formula	space group	system	theory	maximum atom-resolved spin moment [μ_B]
orthorhombic InNiZrSe3	Cmcm	substitutional Co impurity at the Ni site (Co_Ni), 1 out of 6	HSE06	2.432